With HSE, we obtain for a near-interface C dangling bond (three C–Si back bonds) in model 2 of polar-face 4H-SiC/SiO₂ after H addition (0.9 Å deep in 4H-SiC, interface 2, C-face (0001̄) 4H-SiC/SiO₂) (remark: one site in one model) a total spin magnetic moment (q = 0) of 0.00 Bohr magnetons.

With HSE, we obtain for an O vacancy with added N near the interface of amorphous SiO2 on amorphous InGaZnO4 (1.2 Å into the amorphous InGaZnO4 from interface 2) (remark: one site in one model) a total spin magnetic moment (q = +3) of 2 Bohr magnetons, a length of the shortest bond formed by the N atom, with O, charge state +3 of 1.239 Å, an IAO atomic charge of N for the defect in charge state +3 of -0.08 e and a highest Hirshfeld atomic spin density, on N, q = +3 of 1.11 Bohr magnetons.

Calculations on O interstitial near the SiO₂/Si₃N₄ interface (5.5 Å inside a-SiO₂ from interface 1, Si coordination number 2 (q = 0) and 2 (q = -2)) with HSE (remark: one site in one model) yield a total spin magnetic moment (q = -1) of 1 Bohr magnetons, a length of the shortest bond formed by the O atom, with Si, charge state -1 of 1.661 Å, an IAO atomic charge of O for the defect in charge state -1 of -0.55 e and a highest Hirshfeld atomic spin density, on O, q = -1 of 0.82 Bohr magnetons.

Calculations on a single oxygen vacancy co-decorated with H and F near the amorphous Al₂O₃/amorphous InGaZnO₄ heterointerface (in the amorphous InGaZnO₄, 0.7 Å away from interface 2) with HSE (remark: one site in one model) yield a total spin magnetic moment (q = +1) of 1 Bohr magnetons and a highest Hirshfeld atomic spin density, on O, q = +1 of 0.51 Bohr magnetons.

With HSE, we obtain for an N dangling bond (backed by three Ga) with added H near the interface of Al2SiO5 on GaN(0001) (1.2 Å deep in GaN, interface 2, N-face (0001̄) GaN/Al₂SiO₅) (remark: one site in one model) a total spin magnetic moment (q = 0) of 0.00 Bohr magnetons.

With HSE, we obtain for O-vacancy defect near the interface of an amorphous HfO₂ film on amorphous InGa₃Zn₂O₈ (z = 1.4 Å into a-InGa₃Zn₂O₈ (z = 0 at interface 1), bonding neighbors: 2 Ga, 1 Hf) (remark: one site in one model) a total spin magnetic moment (q = 0) of 0.00 Bohr magnetons and a minimum Ga-Hf distance across the vacancy (q = 0) of 4.53 Å.

Calculations on an O vacancy near the interface of amorphous HfO2 on monolayer WSe2 (4.2 Å into the amorphous HfO2 from interface 2, at a site bonded to 3 Hf) with HSE06+D3(BJ) (remark: one site in one model) yield a total spin magnetic moment (q = +1) of 1 Bohr magnetons, a shortest Hf-Hf distance across the vacancy in charge state +1 of 3.35 Å and a highest Hirshfeld atomic spin density, on Hf, q = +1 of 0.27 Bohr magnetons.

With HSE, we obtain for interstitial H near the interface of HfO₂/SiO₂ on Si(110) (2.7 Å into the amorphous SiO2 from interface 3, the second interface of SiO2 with HfO2, bonded to 1 O at charge +1, bonded to 2 Hf at charge -1) (remark: one site in one model; its depth differs with its charge) a total spin magnetic moment (q = -1) of 0.00 Bohr magnetons, a length of the shortest bond formed by the H atom, with Hf, charge state -1 of 2.041 Å and an IAO atomic charge of H for the defect in charge state -1 of -0.35 e.

With HSE, we obtain for substitutional O at the Cl site in a freestanding β-ZrNCl monolayer (remark: such sites, shapes and spins missed their lab check) a M_tot (spin only, q = +2) of 1 Bohr magnetons, a shortest O–Zr interatomic distance at charge +2 of 2.01 Å, a Bader charge of the O atom in charge state +2 of -1.32 e, a M_tot (spin only, q = +1) of 0.0 Bohr magnetons, a shortest O–Zr interatomic distance at charge +1 of 2.03 Å and a Bader charge of the O atom in charge state +1 of -1.33 e.

With HSE, we obtain for interstitial H near the interface of Al2O3 on 4H-SiC(0001) (2.0 Å into the amorphous Al2O3 from interface 1, the Si face, (0001), of 4H-SiC against Al2O3, bonded to 1 O at charge +1, bonded to 2 Al at charge -1) (remark: one site in one model) a total spin magnetic moment (q = +1) of 0.00 Bohr magnetons, a length of the shortest bond formed by the H atom, with O, charge state +1 of 0.988 Å and an IAO atomic charge of H for the defect in charge state +1 of 0.38 e.

Calculations on O-vacancy defect near the interface of an amorphous HfO₂ film on amorphous Al₂O₃ (5.1 Å deep in the a-Al₂O₃ layer measured from interface 2, bonded to 3 Al) with HSE (remark: one site in one model) yield a total spin magnetic moment (q = 0) of 0.00 Bohr magnetons and a shortest Al-Al distance across the vacancy in charge state 0 of 2.66 Å.

With HSE, we obtain for an adatom of As on free-standing monolayer arsenene (buckled honeycomb) (remark: such sites, shapes and spins missed their lab check) a M_tot (spin only, q = +1) of 0.0 Bohr magnetons, a M_tot (spin only, q = 0) of 1 Bohr magnetons and a M_tot (spin only, q = -1) of 0.0 Bohr magnetons.